{"compound": "trigonal Al₂BaO₈V₂", "space_group": "P-3", "system": "constrained to the BaAl₂Zr₂O₈ lattice", "method": "SCAN", "largest spin moment on one atom [μB]": 0.995}
{"compound": "CoRuCrO4", "space_group": "Imma", "method": "PBE+U", "largest spin moment on one atom [μB]": 2.920}
{"compound": "orthorhombic Al₂CoNi₃", "space_group": "Pmmm", "system": "spin-parallel state", "method": "DFT (LDA)", "largest spin moment on one atom [μB]": 1.214}
{"compound": "C6H18Cr2N12", "space_group": "R-3", "method": "TASK", "largest spin moment on one atom [μB]": 3.186}
{"compound": "triclinic MnC₁₈N₅H₁₆O₄", "space_group": "P-1", "system": "uniaxial strain ∥ [001]: +4.5%, transverse dimensions constant", "method": "rVV10", "largest spin moment on one atom [μB]": 3.201, "energy relative to the unstrained cell [meV/atom]": 1.792, "uniaxial stress, positive in tension [GPa]": 0.992}
{"compound": "C12H36Cl12O6S6Tc3", "space_group": "P-1", "system": "at 3 GPa", "method": "vdW-DF-cx", "largest spin moment on one atom [μB]": 2.150}
{"compound": "orthorhombic Br₆FeNaRb₂", "space_group": "Immm", "system": "spin-parallel state", "method": "optPBE-vdW", "largest spin moment on one atom [μB]": 3.754}
{"compound": "monoclinic O₈RhSSe", "space_group": "Cm", "method": "rev-vdW-DF2", "largest spin moment on one atom [μB]": 0.523}